Crystal, Space group, System, Method, Remark, Substitutional energy [eV]
SnTiO3, No. 2, "substitutional Ga impurity at the Sn site (Ga_{Sn}), substituted fraction x = 1/6", PBEsol, doubtful: it relaxed to a cell whose proportions differ from the given one's by over 8%, 0.81
chalcopyrite CdSnP2, I-42d, "Na substituting for Cd, 1 in 10", PET-OMat-S+D3(BJ) (machine-learned potential), -, 0.49
cubic BaZrO3, Pm-3m, "La substituting for Zr, 1 in 8", r2SCAN, doubtful: two programs disagree under PBEsol, 4.59
Ag4Mn3Te8, No. 166, "substitutional Bi impurity at the Mn site (Bi_{Mn}), substituted fraction x = 1/6", r2SCAN+rVV10, doubtful: it includes the strain energy of another functional's geometry, 1.12
InSbTe2, R3m, "Se substituting for Te (site 1 of 2), 1 in 14", PBEsol, -, -0.22
ordered InAs0.375Sb0.625, No. 8, "substitutional Si impurity at the As site (Si_{As}) (site 2 of 3), substituted fraction x = 1/9", LDA, doubtful: it includes the strain energy of another functional's geometry, 1.21
MgPt5Ga, No. 123, "substitutional Al impurity at the Ga site (Al_{Ga}), substituted fraction x = 1/4", optB88-vdW, doubtful: it includes the strain energy of another functional's geometry, -0.92
hexagonal Ti3Sn, -, "substitutional Al impurity at the Sn site (Al_{Sn}), substituted fraction x = 1/6", r2SCAN-L, doubtful: it includes the strain energy of another functional's geometry, -0.05
rhombohedral graphite (C), R-3m, "Se substituting for C, 1 in 50", r2SCAN+rVV10, doubtful: a reported test of magnetic order or of stability may not show what is said of it, 5.61
V7Ni, I4/mmm, "Co substituting for Ni, 1 in 4", PBEsol, -, -0.24
Li3ClI2, No. 44, "substitutional Se impurity at the I site (Se_{I}), substituted fraction x = 1/10", PBEsol, -, 2.22
CrTiZrN3, No. 107, "substitutional O impurity at the N site (O_{N}) (next to 4 Cr, 1 Ti and 1 Zr), substituted fraction x = 1/15", r2SCAN, doubtful: it includes the strain energy of another functional's geometry, -1.67
PtGaSi, No. 216, "substitutional Pb impurity at the Si site (Pb_{Si}), substituted fraction x = 1/8", N12, -, 1.47
cubic palladium diselenide, -, "substitutional In impurity at the Pd site (In_{Pd}), substituted fraction x = 1/8", PET-OMat-S (machine-learned potential), -, 0.28
TaGe2, P3212, "Ni substituting for Ge, 1 in 18", SevenNet-0 (machine-learned potential), -, 0.01
Zr3FeSi3, No. 12, "substitutional Ni impurity at the Si site (Ni_{Si}) (next to 3 Fe), substituted fraction x = 1/18", r2SCAN, doubtful, 0.99